Calculated properties

AgAlSe₂O₈ (C2/m) / BLYP (remark: doubtful: it includes the strain energy of another functional's geometry) / E_form: -0.65 eV/atom
M-type LuTaO4 (C2/c) / PBEsol / E_form: -3.29 eV/atom
Pd₂Zn₃ (P-3m1) / rVV10 / E_form: -0.35 eV/atom
CaZn₂GaSi (I-4m2) / PBEsol / E_form: -0.30 eV/atom
Cs2TeO4 (I4/mmm) / r2SCAN / E_form: -1.49 eV/atom
CdBiSbTe (R3m) / PET-OMat-S (machine-learned potential) / E_form: -0.11 eV/atom
Li2RaGeSe4 (I-42m) / LDA+SOC (remark: doubtful: it includes the strain energy of another functional's geometry) / E_form: -1.12 eV/atom
SrNbO₃ (R-3c) / AM05 / E_form: -2.94 eV/atom
Cd₂SnS₃ (Immm) / rev-vdW-DF2 / E_form: -0.62 eV/atom
Zr₂NTe (P6₃/mmc) / PET-MAD-S 1.6 (machine-learned potential) / E_form: -1.36 eV/atom
RbKPb₂Sb₂ (P4mm) / vdW-DF2 / E_form: -0.35 eV/atom
Sr₂IrCd (Cm) / HSE06 / E_form: -0.15 eV/atom
SrCuGe (P6₃/mmc) / PET-OMAD-S (machine-learned potential) / E_form: -0.43 eV/atom
NaLiS (P4/nmm) / HSE06 / E_form: -1.31 eV/atom
In₄Sb₃N (P-43m) / LDA / E_form: 0.04 eV/atom
ScHf₃Ti₂ (P-62m) / PBEsol / E_form: 0.03 eV/atom
AlTlSb₂ (I-42d) / r2SCAN / E_form: -0.08 eV/atom
CuGa₅O₈ (F-43m) / RPA@r2SCAN / E_form: -1.90 eV/atom
MgAg₂SnSe₄ (P-42m) / SevenNet-l3i5 (machine-learned potential) / E_form: -0.49 eV/atom
PtZnIn (F-43m) / PET-OMAD-S (machine-learned potential) / E_form: -0.35 eV/atom
CdSnGeZnO4 (Pm) / r2SCAN / E_form: -1.27 eV/atom
La3Cd2Sn2 (Immm) / MACE-MPA-0 (machine-learned potential) / E_form: -0.58 eV/atom
L10 TaIr / PET-MAD-S 1.6 (machine-learned potential) / E_form: -0.63 eV/atom
Mg₂HgZn₂O₅ (R3m) / PBEsol / E_form: -1.66 eV/atom